We ran r²SCAN+rVV10 on a free-standing (101) film of 6 cation layers cut from polar orthorhombic (Pca21) HfO2 (polar axis c, with 1 × (OH⁻ added on the positive face and H⁺ added on the negative face) per 36 Å² cell) (remark: the same calculation in HSE06 missed its lab check; sensitive to the arrangement of H; the k-mesh can miss a band edge) and found that its ionisation energy from the bulk band edge (polarisation's positive face) is 6.38 eV and its ionisation potential from the bulk valence band maximum at the negatively polarised face is 6.26 eV.
We ran r²SCAN+rVV10 on an m-Hf0.5Zr0.5O2 (100) slab in vacuum (P21/c, 2 cation layers) (plane-by-plane Hf/Zr ordering, uncovered surfaces) (remark: not checked against measurements; the k-mesh can miss a band edge) and found that its ionisation energy (mean of both faces) is 7.62 eV, its Eea averaged over the two sides is 3.60 eV and its calculated bandgap (counting any surface states) is 4.0 eV.
We ran one-shot HSE06 on r²SCAN+rVV10 orbitals and geometries on an m-ZrO2 (-101) slab in vacuum (P21/c, 8 cation layers) (1 NH3(ads) per side per cell, cell area 35 Å²) (remark: this method missed its lab check; sensitive to the arrangement of H; the k-mesh can miss a band edge) and found that its ionization energy from the bulk VBM averaged over both surfaces is 6.36 eV.
When a freestanding (210)-oriented film of rocksalt MgO (Fm-3m, 9 cation layers thick) (pristine surface) is calculated with one-shot HSE06 on r²SCAN+rVV10 orbitals and geometries (remark: not checked against measurements; the k-mesh can miss a band edge), the ionisation energy (mean of both faces) is 6.38 eV, the Eea averaged over the two sides is 1.73 eV and the calculated bandgap (counting any surface states) is 4.7 eV.
We ran HSE06 on r²SCAN+rVV10 geometries on a free-standing (110) film of 7 cation layers cut from zinc blende (F-43m) AlN (orientation given in the axes of a 4.4 × 4.4 × 4.4 Å cell, both faces clean) (remark: not checked against measurements; the k-mesh can miss a band edge) and found that its ionisation energy (mean of both faces) is 6.29 eV, its Eea averaged over the two sides is 2.45 eV and its calculated bandgap (counting any surface states) is 3.8 eV.
When the 8-cation-layer unsupported (100) slab of anatase TiO2 (space group I41/amd) (2×1 lateral supercell (A = 72 Å²), top and bottom surfaces each carrying 2 H2O) is calculated with r²SCAN+rVV10 (remark: the same calculation in HSE06 missed its lab check; sensitive to the arrangement of H; the k-mesh can miss a band edge), the ionization energy from the bulk VBM averaged over both surfaces is 7.05 eV.